Calculated properties

Crystal & System & Functional & Remark & Core-level C 1s binding-energy shift (relative to C bonded to H and 2 N in gaseous imidazole) [eV] \\
\hline
dried non-crystalline SiO$_{2}$ with strained, surface-exposed Si and free OH at an areal density of 1.4 nm⁻² & C atom (bonded to H and 2 N) of intact adsorbed imidazole, adsorbate coverage of 0.69 per nm² & HSE06 ΔSCF on r²SCAN+rVV10 geometries & not checked against measurements; one small patch, and a learned potential made the glass; the surface is metastable, as it has a lower form & 1.91 \\